triclinic SrIn<sub>2</sub>CrBr<sub>6</sub> in P-1, #2 by r2SCAN+U+rVV10 -> atomic volume 33 A^3/atom
tetragonal Zr<sub>2</sub>AgZn in P4mm, #99 by r2SCAN meta-GGA -> atomic volume 19 A^3/atom